amorphous In-Zn oxide (In:Zn = 1:3), Zn atom (bonded to 4 O; 2.85 Å from the defect) at an O vacancy holding one H (charge +1; as H on metal; the missing O was bonded to 3 In and 1 Zn; nearest metals Zn at 2.0 Å, In at 2.1 Å, In at 2.2 Å, In at 2.7 Å and Zn at 2.8 Å) by HSE06 on r2SCAN geometries (remark: such values missed their lab check; a learned potential made the glass; the sign means little, as η is near 1) -> quadrupole coupling C_Q of ⁶⁷Zn 17.8 MHz
carbon substituting for nitrogen at the 180-degree domain wall on (10-10) in wurtzite AlN, the zigzag inversion boundary IDB*, at +2% biaxial strain across the polar axis, charge -1, one defect per 93 Å² of wall, wall moving held flat by r2SCAN on r2SCAN+rVV10 geometries (remark: not checked against measurements; uncorrected for its images' field, which can attract the wall) -> barrier for the wall to step through the defect (easier direction) 2.399 eV, barrier for the wall to step through the defect (harder direction) 2.444 eV, highest overall climb for the wall to pass the defect (easier direction) 2.593 eV, highest overall climb for the wall to pass the defect (harder direction) 2.616 eV
a-Al2O3 functionalized with OH at 7.2 groups/nm², surface Al atom (bonded to 5 O; 1.4 Å below the surface's top heavy atom) by HSE06 ΔSCF on r2SCAN+rVV10 geometries (remark: one small patch, and a learned potential made the glass; the surface is metastable, as it has a lower form; its calibration, in a metal, may not carry over) -> core-level Al 2p3/2 binding energy (from the vacuum level, calibrated to one measured line) 79.37 eV
single Ru adatom on a coherently strained W bilayer on a substrate of Mo(110) by RPBE (remark: the same calculation in r2SCAN+rVV10 missed its lab check on metal adatoms; the added element's arrangement is assumed) -> adsorption energy from the free atom (negative if bound) -6.089 eV
amorphous InGaZnO4 of low density (5.53 g/cm³), O atom (neighbours Ga at 1.98 Å (which has 5 O), Zn at 2.03 Å (4 O), Zn at 2.07 Å (4 O), In at 2.17 Å (6 O); 2.48 Å from the defect) at interstitial H (charge 0; as H on metal; nearest metals Zn at 1.7 Å, Zn at 1.7 Å, Ga at 3.0 Å, Zn at 3.3 Å and In at 3.4 Å) by LAK on r2SCAN geometries (remark: a learned potential made the glass; the structure isn't a minimum in HSE06; this form is never the stable one in HSE06) -> net s spin on the atom (in its PAW sphere) 0.005 electrons, net p spin on the atom (in its PAW sphere) 0.095 electrons
4% biaxially tensile-strained free-standing ML 2H-WSe2 containing one W_Se defect by r2SCAN+rVV10 (remark: such values missed their lab check) -> transition level above valence band (0/-1) 1.19 eV, transition level below conduction band (0/-1) -0.08 eV, transition level relative to the vacuum level (0/-1) -4.21 eV
amorphous phase of In-Ga-Zn-O with 1:1:2 cation stoichiometry, O atom (bonded to 2 In and 2 Zn; 2.98 Å from the defect) at an O vacancy holding two H (charge 0; as two H on metals; the missing O was bonded to 1 In and 3 Zn; nearest metals Zn at 1.8 Å, In at 2.1 Å, Zn at 2.1 Å, Zn at 2.6 Å and Zn at 3.5 Å) by r2SCAN meta-GGA (remark: not checked against measurements; a learned potential made the glass; with the core hole its sign may differ) -> initial-state O 1s binding-energy shift (relative to its element's mean in the defect-free film) 0.01 eV, initial-state O 1s binding-energy shift (relative to the same atom without the defect) 0.17 eV
amorphous phase of In-Ga-Zn-O with 4:2:3 cation stoichiometry, Ga atom (bonded to 5 O; 3.68 Å from the defect) at an O vacancy (charge 0; the missing O was bonded to 2 In and 2 Zn; nearest metals In at 1.7 Å, In at 2.2 Å, Zn at 2.2 Å, Zn at 2.6 Å and In at 3.4 Å) by r2SCAN meta-GGA (remark: not checked against measurements; a learned potential made the glass; with the core hole its sign may differ) -> initial-state Ga 1s binding-energy shift (relative to its element's mean in the defect-free film) 0.11 eV, initial-state Ga 1s binding-energy shift (relative to the same atom without the defect) 0.10 eV
Σ37 (610)[001] symmetric tilt grain boundary in rock-salt MgO by HSE06 hybrid DFT (remark: not checked against measurements) -> work of separation 0.92 J/m²
isolated neutral Ga–I atom pair, lowest electronic state found, relative to the separate atoms by scalar-relativistic PBE0 (remark: not checked against measurements) -> interaction energy (1.3 Å apart) 49.02 eV, interaction energy (1.4 Å apart) 32.13 eV, interaction energy (1.5 Å apart) 20.67 eV, interaction energy (1.6 Å apart) 12.77 eV, interaction energy (1.8 Å apart) 3.530 eV, interaction energy (2 Å apart) -0.854 eV
reaction Ni(iPr-amd)* + H* → Ni* + HiPr-amd* on Si-terminated NiSi2(111), HiPr-amd: N,N'-diisopropylacetamidine, iPr-amd: N,N'-diisopropylacetamidinate by rev-vdW-DF2 (remark: this method puts whole depositions too far uphill) -> reaction energy (each species adsorbed separately) 0.68 eV
3rd TS of Sn-O scission in SnO2 wet etching (etchant H2SO4, water solvent, cluster model Sn(OH)3-OSn(OH)3), 3 further explicit waters, etchant at 1 mol/L, its parts already together, a path on which the metal first binds the new group; at this point: Sn-O breaks by ωB97M-V/SMD//B3LYP-D4 -> Sn-O Wiberg bond order (bond to the leaving group) 0.06, intrinsic atomic orbital charge on the central Sn 1.98 e, intrinsic atomic orbital charge on the leaving O -0.71 e
scandium trialuminide in Pm-3m, cubic, phosphorus interstitial defect by DFT (PBEsol) (remark: not checked against measurements; a host atom left its site as it relaxed; may not be converged with the cell's size) -> formation energy relative to that of P's most stable site (extreme Al-rich limit, where a native defect costs no energy) 1.51 eV, formation energy relative to that of P's most stable site (extreme Sc-rich limit, where a native defect costs no energy) 2.31 eV, formation energy relative to that of P's most stable site (chemical potentials midway between their two extremes) 1.88 eV
P21/c monoclinic Hf0.5Zr0.5O2 with cation-site Ga (6.25%) and anion-site F (3.12%), stress-free, one quasi-random Hf15Zr15Ga2O62F2 cell by HSE06 on r2SCAN+rVV10 geometries (remark: not checked against measurements) -> energy relative to the polar Pca21 phase -59.1 meV per formula unit
BCl3 on alpha-cristobalite SiO2(101) bearing 4.9 surface Si-CH3 groups per nm², coverage 0.61 per nm², intact by ωB97M-V//r2SCAN+rVV10 (remark: not checked against measurements) -> adsorption energy (negative if bound) -0.28 eV
amorphous phase of In-Ga-Zn-O with 1:2:1 cation stoichiometry, Ga atom (bonded to 5 O; 3.82 Å from the defect) at interstitial H (charge -1; as H on metal; nearest metals Zn at 1.6 Å, In at 2.2 Å, Ga at 2.2 Å, Ga at 3.3 Å and Zn at 3.6 Å) by r2SCAN meta-GGA (remark: not checked against measurements; a learned potential made the glass; usually not the lowest form at this charge; includes a lasting rearrangement of the glass; without the cell's charged background, about 0.2 eV higher per unit of positive charge; with the core hole its sign may differ) -> initial-state Ga 1s binding-energy shift (relative to its element's mean in the defect-free film) -0.05 eV, initial-state Ga 1s binding-energy shift (relative to the same atom without the defect) 0.21 eV
zinc-blende SiGe in F-43m, vacancy of Si, an ordered alloy, charge +1, spin 1/2, about C3v symmetry, nucleus: Ge with 4 Si at 2.40 to 2.41 Å, 4.0 Å from the atom with the most spin, mean of 3 alike by DD-PBE0 on HSE06 geometries (remark: sensitive to the k-mesh) -> net spin on the atom (in its Voronoi cell) 0.034 electrons
ZrO2 (polar orthorhombic Pca2₁) doped with Y on 6.25% of the cation sublattice and charge-balanced by vacancies on 1.56% of O sites, (001) film at 0% biaxial strain, one quasi-random Zr30Y2O63 cell, uniform polarization reversal with the polar and spacer layers swapping roles by HSE06 on r2SCAN+rVV10 geometries -> calculated band gap (at the transition state) 5.1 eV
polar orthorhombic (Pca21) Hf0.5Zr0.5O2 with Mg on 3.12% of the cation sites and compensating vacancies on 1.56% of the O sites, (001) film at -1% biaxial strain, one quasi-random Zr16Hf15MgO63 cell, single domain, axis 1 the long one and 3 along the polarization as counted from fluorite by r2SCAN+rVV10 (remark: not checked against measurements) -> piezoelectric constant d33,f of a clamped film (along its normal) -2.47 pm/V
w-aluminum nitride, pair made of an aluminum-site vacancy and a carbon-for-nitrogen substitution, charge -1, spin 1/2, about Cs symmetry, nucleus: C with 3 Al at 1.93 to 1.94 Å, part of the defect, 3.4 Å from the atom with the most spin by PBEsol on HSE06 geometries (remark: this charge is never the stable one) -> isotropic ¹³C hyperfine coupling a 1.05 MHz, axial ¹³C hyperfine coupling b (A∥ = a + 2b) -3.72 MHz, net spin on the atom (in its Voronoi cell) 0.013 electrons
S diffusion away from the bulk at the Al-terminated RuAl(100) surface, 1.4 S atoms/nm², from its most stable site 2.15 to 4.3 Å deep to that up to 2.15 Å deep by r2SCAN+rVV10 on rescaled rev-vdW-DF2 geometries (remark: not checked against measurements; the saddle leads to a state with a displaced host atom) -> overall barrier (without zero-point energy) 0.94 eV
wurtzite AlN with 12.5% Sc on the cation sublattice, stress-free, one quasi-random Al42Sc6N48 cell by DFT-LDA -> static permittivity perpendicular to c (at fixed strain) 8.73, static permittivity along c (at fixed strain) 10.85
NH* dissociation to H* and N* on the Ir(211) surface by optB88-vdW//rev-vdW-DF2 (remark: not checked against measurements) -> reaction energy (each species adsorbed separately) -0.11 eV
gaseous SiMe3(StBu), name: (tert-butanethiolato)trimethylsilane by ωB97M-V//ωB97X-D3(BJ) -> change in the cation's energy on relaxing from the neutral's geometry -0.29 eV